Computed values

[PET-OMAD-S (machine-learned potential)] PtAu₃In₂ in #12 (remark: doubtful: it relaxed to a cell whose proportions differ from the given one's by over 8%): volume = 19 Å³/atom
[PBEsol+DMFT] tricobalt boride in #121: calculated band gap = 0.0 eV; vs measured: Co3B (Pnma): band gap 0 eV (a metal, no gap)
[HSE] Hf₅Ga(010) surface in #65, thickness t = 19.6 Å: calculated band gap = 0.0 eV
[HSE12s] Ti₂V₂C₃ in #12: density of states within about 0.2 eV of the Fermi level = 0.292 states/eV per atom
[r2SCAN+rVV10] RhCo₅Pt₂ in #139, neutral rhodium on the cobalt site (Rh_Co) (next to 6 Co, 4 Pt and 2 Rh), 32-atom supercell, elemental reference states (remark: doubtful: it includes the strain energy of another functional's geometry): defect formation energy = 0.3 eV
[GGA-PBEsol] MgTi₃O₆, thin film exposing the (11-20) face, around 8 Å in thickness, indices relative to the ordered structure's axes, outermost O exchanged for N: mean distance to the nearest neighbour = 1.880 Å, height between the outermost atoms = 6.931 Å, distance from a replaced site to the nearest atom of the rest of the film = 1.781 Å
[HSE] Cu₃AsSe₄ in #31, neutral vacant copper site (Vac_Cu) (site 1 of 2), cell size N_atoms = 32: density of states within about 0.4 eV of the Fermi level = 0.228 states/eV per atom
[r²SCAN] calcium molybdate in #125 (remark: doubtful): hole mass (harmonic mean over directions) = 1.979 m_e
[GGA-PBEsol] Zn₇Al(100) surface in #139, thickness t = 7.7 Å: work function = 4.5 eV
[DD-PBE0] Mo₂SSe₂Te in #156, chlorine atom occupying a selenium lattice site (Cl_Se) (site 1 of 2), x_Cl = 25%: calculated gap between filled and empty levels = 0.000 eV, net spin moment of the cell = 0.993 μB, largest spin moment on one atom = 0.829 μB
[rev-vdW-DF2] 1T-hafnium diselenide in #164: energy of formation = -1.3 eV/atom
[LAK] W₂Mo₄AlGa in #47 (remark: doubtful: it includes the strain energy of another functional's geometry): energy of formation = -0.1 eV/atom
[GGA-PBEsol] Rb3SbF6 in R3, Zn substituting for Sb, 1 in 4: mean distance from the doped site to its 6 nearest neighbours = 2.047 Å, change in volume per atom = -4.207 %
[r²SCAN] Sc2Bi2Sb2Te9, neutral Te vacancy (site 3 of 9) in a sheet, 30-atom cell (remark: doubtful): ionization energy = 4.8 eV
[r²SCAN] LaNi₆Cu₆ in #12, neutral vacant copper site (Vac_Cu) (site 3 of 3), cell size N_atoms = 26: mean outward shift of the defect site's first shell of neighbours = -0.022 Å, largest shift of a host atom = 0.177 Å
[r²SCAN] BaSr₂CrF₈(110) surface in #2, thickness t = 10.6 Å: net moment = 0.3 μB/atom
[WC] Ru₃Rh₂CoAl₆(001) surface in #71, thickness t = 18.8 Å (remark: doubtful: it includes the strain energy of another functional's geometry): surface energy = 2.6 J/m2
[HSE] CaIr2Zn4 in I4/mmm (remark: doubtful: it includes the strain energy of another functional's geometry): energy of formation = -0.3 eV/atom
[HSE] MnCo₃(100) surface in #139, thickness t = 5.2 Å (remark: doubtful): work function = 4.0 eV
[MACE-MPA-0 (machine-learned potential)] V₄AgGaC₂ in #187: bulk modulus = 152 GPa
[DFT-LDA] Cd₄ZnSeTe₄(010) surface in #8, thickness t = 8.9 Å: ionization energy = 5.6 eV
[r²SCAN] Ga2BAs2Sb in Imm2: hole mass (harmonic mean over directions) = 0.141 m_e
[r2SCAN+SOC] strontium polonide(001) surface in #225, thickness t = 6.8 Å: surface energy = 0.3 J/m2
[MACE-MPA-0 (machine-learned potential)] MnFe3CoNi in P4mm: elastic constant C44 = 115.6 GPa, Poisson's ratio (Hill average) = 0.288, longitudinal speed of sound in a polycrystal = 5.354 km/s, transverse speed of sound in a polycrystal = 2.920 km/s, elastic Debye temperature = 431.8 K